DFT results

crystal  space group  system  experiment  theory  remark  result
ordered ZnS₀.₅Se₀.₅  R3m  neutral sulfur antisite on the selenium site, 28 atoms per supercell  -  GGA-PBEsol  -  mean outward shift of the defect site's first shell of neighbours -0.088 Å; largest shift of a host atom 0.089 Å
BaSrTi2O6  Pm  neutral O vacancy (site 3 of 4), 30-atom cell, from the pure elements  -  vdW-DF-cx  -  formation energy 5.97 eV
TiCrO₄ (titanium chromium oxide)  Cmmm  (010) surface, slab thickness = 9.7 Å  -  GGA-PBE  -  work function 5.86 eV
HfGeSi₄N₈  Pm  -  -  PET-MAD-S 1.6+D3(BJ) (machine-learned potential)  doubtful: the cell and its end members may not have kept one structure  energy of mixing from GeSi2N4 and HfSi2N4 in the P21/m structure 37.01 meV/atom
ordered Hf₀.₂₅Zr₀.₇₅O₂  I-42m  fluorine at the oxygen position (next to 1 Hf and 1 Zr), substitution level 1/16  -  r²SCAN  doubtful: the moment doesn't fit the electron count, so bands are partly filled on this k-mesh  net spin moment of the cell 0.556 μB; largest spin moment on one atom 0.094 μB
ordered Sn₀.₅Ge₀.₂₅Si₀.₂₅  R3m  antimony at the tin position (next to 1 Si and 3 Sn), substitution level 1/14  -  PET-OMat-S (machine-learned potential)  -  substitution energy 0.06 eV
VW₃Ge₂Si₆  C2/m  -  -  PET-OMAD-S (machine-learned potential)  -  lowest optical phonon at the zone centre (negative if imaginary) 103.5 cm⁻¹
famatinite-type Cu₃SbSe₄  -  neutral antimony antisite on the copper site (site 1 of 2), vs. pure elements, 32 atoms/cell  -  GGA-PBEsol  -  formation energy 1.71 eV
SnCuO2  P4mm  sheet, 4 layers  -  revPBE+D3(BJ)  -  computed band gap 0.00 eV
Sr₂NCl  R-3m  indium at the strontium position, substitution level 1/14  -  GGA-PBEsol  -  net spin moment of the cell 0.946 μB; largest spin moment on one atom 0.128 μB
SnPtS₄ (tin platinum sulfide)  P2/m  isolated sheet, layer number N = 1  -  PBE+D3(BJ)  -  electron affinity 4.83 eV
HfZrTiN₃ (hafnium zirconium titanium nitride)  P3m1  tungsten at the hafnium position, substitution level 1/4  -  GGA-PBE  -  lattice constant a 3.153 Å; lattice constant c 7.692 Å; mean distance from the doped site to its 6 nearest neighbours 2.241 Å; change in volume per atom -1.210 %
AgMg₂GaS₄ (silver magnesium gallium sulfide)  Pmn2₁  gold at the silver position, substitution level 1/4  -  GGA-PBEsol  -  substitution energy 0.60 eV
h-WO₃  P6/mmm  (11-20) surface, slab thickness = 12.4 Å  -  r²SCAN  -  mean distance to the nearest neighbour 1.895 Å; distance between the film's outermost nuclei 10.60 Å; shortest distance between two atoms 1.844 Å
V  Im-3m  (110) surface, slab thickness = 12.6 Å  V (Im-3m): work function = 4.12 eV (thermionic)  vdW-DF-C09  -  work function 4.45 eV
cubic Rb₂S  -  (111) surface, slab thickness = 4.5 Å  -  r²SCAN  -  surface energy 0.18 J/m2